Simulation summary

* barium copper sulfide BaCuS2 in P4/nmm: DFT (r2SCAN) Ba 5p electron count per atom (filled states) 6.0, EF-referenced center of mass of the occupied Ba 5p partial DOS -12.29 eV, Cu 3d electron count per atom (filled states) 9.6, EF-referenced center of mass of the occupied Cu 3d partial DOS -2.61 eV, S 3p electron count per atom (filled states) 5.1, EF-referenced center of mass of the occupied S 3p partial DOS -2.47 eV
* NaBiCoF6 in P-31c: r²SCAN+U average atomic basin volume of sodium from Bader analysis 7.7 Å³, average atomic basin volume of bismuth from Bader analysis 17.8 Å³, average atomic basin volume of cobalt from Bader analysis 9.2 Å³, average atomic basin volume of fluorine from Bader analysis 15.5 Å³
* titanium copper selenide Ti6CuSe2 in P-62m: DFT (r2SCAN) volume-specific absorption cross-section σ_abs/V of a small sphere in H₂O (400–700 nm) 14 μm²/μm³, volume-specific absorption cross-section σ_abs/V of a small sphere in H₂O (700–1350 nm) 4.4 μm²/μm³
* Y2RuPdAl4 intermetallic in Amm2: DFT (r2SCAN) partial DOS of Y 4d states at EF per eV and Y atom 0.79, partial DOS of Ru 4d states at EF per eV and Ru atom 0.66, partial DOS of Pd 4d states at EF per eV and Pd atom 0.15, partial DOS of Al 3p states at EF per eV and Al atom 0.45
* lanthanum iridium gold germanide LaIrAuGe2 in P4/nmm: DFT (r2SCAN) V/N 20 Å³/atom
* SbSe6Zr2 in C2/m: r²SCAN+rVV10 imaginary part of the dielectric constant due to interband transitions at 0.5 eV 3.0, imaginary part of the dielectric constant due to interband transitions at 0.75 eV 5.2, imaginary part of the dielectric constant due to interband transitions at 1 eV 5.3, imaginary part of the dielectric constant due to interband transitions at 1.25 eV 8.1, imaginary part of the dielectric constant due to interband transitions at 1.5 eV 11, imaginary part of the dielectric constant due to interband transitions at 2 eV 6.3
* yttrium ruthenium boride YRu2B2 in I4/mmm: DFT (r2SCAN) reflectance at a wavelength of 450 nm 37 %, reflectance at a wavelength of 550 nm 41 %, reflectance at a wavelength of 633 nm 38 %, reflectance at a wavelength of 650 nm 38 %
* Y5Sn3 intermetallic in P6_3/mcm: DFT (r2SCAN) unscreened intraband plasma energy 1.66 eV, lowest plasmon frequency 13.58 eV, solar-weighted absorptance of an optically thick sample 52 %, daylight transmittance of a 10 nm film 27 %, width of the hyperbolic region 0.00 eV, average interband contribution to Im(ε) in the 800–2500 nm range 19